DFT results

Q: What does DFT (r2SCAN) give for Sr5Bi3O (Fmmm)?
A: The electronic DOS in a window of about ±0.4 eV centered on the Fermi energy is 0.175 states/eV per atom.

Q: What does DFT (r2SCAN) give for Pd2 Pt9 Ru1 (P4/mmm, #123)?
A: The electronic DOS in a window of about ±0.4 eV centered on the Fermi energy is 1.385 states/eV per atom.

Q: What does r2SCAN+SOC give for a Pt_Pd center (site 2 of 2) in D022 TaPd3 (sublattice concentration 1/27)?
A: The electronic DOS in a window of about ±0.4 eV centered on the Fermi energy is 0.362 states/eV per atom.

Task: estimate the DFT (LDA) result for a neutral V_La center in Al1 La1 Y1 Zn1 (F-43m, #216) (32-site supercell).
Answer: electronic DOS in a window of about ±0.4 eV centered on the Fermi energy 0.793 states/eV per atom

Task: estimate the AM05 result for a neutral N interstitial in Ca3NTe (Pm-3m) (40-atom cell).
Answer: electronic DOS in a window of about ±0.4 eV centered on the Fermi energy 0.373 states/eV per atom

Task: estimate the DFT (r2SCAN) result for L12 TiRh3.
Answer: electronic DOS in a window of about ±0.4 eV centered on the Fermi energy 0.845 states/eV per atom

Task: estimate the DFT (r2SCAN) result for Ag1 Mo4 Nb2 Ti1 (C2/m, #12) (remark: doubtful: the average over energy may be far from the value at the Fermi level itself, and can even change the other way).
Answer: electronic DOS in a window of about ±0.4 eV centered on the Fermi energy 0.980 states/eV per atom

Q: What does hybrid DFT (HSE06) give for Si substituting for Ga in Ca3Ir2Ga (R-3c) (1 in 4)?
A: The electronic DOS in a window of about ±0.4 eV centered on the Fermi energy is 0.435 states/eV per atom.

Q: What does DFT (PBEsol) give for Cr1 Ga2 Ir1 (Fm-3m, #225)?
A: The electronic DOS in a window of about ±0.4 eV centered on the Fermi energy is 0.635 states/eV per atom, the spin polarisation of the electronic states near the Fermi level is -28.10 % and the largest local spin magnetic moment μ_spin is 2.795 μ_B.

Q: What does HSE12s give for a neutral V_Y center in Ba3 Mg1 Se8 Y3 (R-3m, #166) (30-site supercell)?
A: The electronic DOS in a window of about ±0.4 eV centered on the Fermi energy is 0.232 states/eV per atom.

Task: estimate the HSE12s result for a neutral Ge vacancy (5-fold site) in La2Pd4Ge3Si (P-4m2) (30-atom cell).
Answer: electronic DOS in a window of about ±0.4 eV centered on the Fermi energy 0.432 states/eV per atom

Q: What does BEEF-vdW give for Nb3 Si2 (P4/mbm, #127)?
A: The electronic DOS in a window of about ±0.4 eV centered on the Fermi energy is 0.597 states/eV per atom.

Q: What does GFN1-xTB (tight binding) give for Mo1 Nb1 Se8 Ti2 (P1, #1)?
A: The electronic DOS in a window of about ±0.4 eV centered on the Fermi energy is 0.943 states/eV per atom.

Task: estimate the DFT (r2SCAN) result for Ag1 F6 Te1 (Fm-3m, #225).
Answer: electronic DOS in a window of about ±0.4 eV centered on the Fermi energy 0.171 states/eV per atom

Q: What does DFT (PBEsol) give for a neutral Co_Al center in Al2 Co2 Cu1 (I4/mmm, #139) (25-site supercell)?
A: The electronic DOS in a window of about ±0.4 eV centered on the Fermi energy is 0.814 states/eV per atom, the spin polarisation of the electronic states near the Fermi level is -53.46 %, the total magnetic moment per cell is 13.6 μ_B and the largest local spin magnetic moment μ_spin is 1.376 μ_B.

Task: estimate the mBEEF result for a Co_Fe center in Fe1 Sc3 Si3 (C2/m, #12) (sublattice concentration 1/6).
Answer: electronic DOS in a window of about ±0.4 eV centered on the Fermi energy 0.568 states/eV per atom